Calculated properties

Ba4Ni3C5 (C2/m, #12) by r2SCAN meta-GGA -> resistivity times mean free path along worst axis 186 ×10⁻¹⁶ Ω m²
Ca2Pt3Ge5 (Ibam, #72) by r2SCAN meta-GGA -> resistivity times mean free path along worst axis 24.5 ×10⁻¹⁶ Ω m²
Ni6AgAl (P4/mmm) by r2SCAN meta-GGA -> resistivity times mean free path along worst axis 9.89 ×10⁻¹⁶ Ω m², spin polarisation of current 39 %
CrTi3S6 (R-3, #148) by r2SCAN meta-GGA -> resistivity times mean free path along worst axis 98.3 ×10⁻¹⁶ Ω m²
CuIrS4 (P21/c, #14) by r2SCAN meta-GGA -> resistivity times mean free path along worst axis 89.8 ×10⁻¹⁶ Ω m²
Rh6CuIn5 (Cmmm) by r2SCAN meta-GGA -> resistivity times mean free path along worst axis 24.0 ×10⁻¹⁶ Ω m²
NaRu2O4 (Pnma, #62) by r2SCAN meta-GGA -> resistivity times mean free path along worst axis 578 ×10⁻¹⁶ Ω m²
YPd4Au3 (Pmma, #51) by r2SCAN meta-GGA -> resistivity times mean free path along worst axis 33.9 ×10⁻¹⁶ Ω m²
Mg5In2Sn2 (C2/m, #12) by r2SCAN meta-GGA -> resistivity times mean free path along worst axis 19.5 ×10⁻¹⁶ Ω m²
ScCu2Ga2 (Immm) by r2SCAN meta-GGA -> resistivity times mean free path along worst axis 17.5 ×10⁻¹⁶ Ω m²
Y3Al (P63/mmc, #194) by r2SCAN meta-GGA -> resistivity times mean free path along worst axis 26.8 ×10⁻¹⁶ Ω m², spin polarisation of current -7 %
iron platinum (C2/m, #12) by r2SCAN meta-GGA -> resistivity times mean free path along worst axis 14.4 ×10⁻¹⁶ Ω m², spin polarisation of current 52 %
Ca10Bi4O3 (I4/mmm) by r²SCAN+rVV10 -> resistivity times mean free path along worst axis 297 ×10⁻¹⁶ Ω m²
ZrV4Mn5 (P4/mmm) by r2SCAN meta-GGA -> resistivity times mean free path along worst axis 73.4 ×10⁻¹⁶ Ω m², spin polarisation of current 40 %
LaAlSn (P-6m2, #187) by r2SCAN meta-GGA -> resistivity times mean free path along worst axis 83.1 ×10⁻¹⁶ Ω m²
Hf2TiC2 (C2/m) by r2SCAN meta-GGA -> resistivity times mean free path along worst axis 36.4 ×10⁻¹⁶ Ω m²
ZrPd12Au6 (R-3, #148) by r2SCAN meta-GGA -> resistivity times mean free path along worst axis 28.7 ×10⁻¹⁶ Ω m²
Ra4PoI5 (Immm) by r²SCAN+rVV10 -> resistivity times mean free path along worst axis 337 ×10⁻¹⁶ Ω m²
Ba4Sr4Ca3 (C2/m, #12) by r2SCAN meta-GGA -> resistivity times mean free path along worst axis 106 ×10⁻¹⁶ Ω m²
Ba3Cu9Zn2 (Immm) by r2SCAN meta-GGA -> resistivity times mean free path along worst axis 41.8 ×10⁻¹⁶ Ω m²
SrCu2Al (R3m, #160) by r2SCAN meta-GGA -> resistivity times mean free path along worst axis 38.6 ×10⁻¹⁶ Ω m²
CaRhIr (Imma, #74) by r2SCAN meta-GGA -> resistivity times mean free path along worst axis 15.3 ×10⁻¹⁶ Ω m²
TiNbSnC (P-3m1, #164) by r2SCAN meta-GGA -> resistivity times mean free path along worst axis 44.6 ×10⁻¹⁶ Ω m²
Sc2Rh2In3 (C2/m, #12) by r2SCAN meta-GGA -> resistivity times mean free path along worst axis 24.1 ×10⁻¹⁶ Ω m²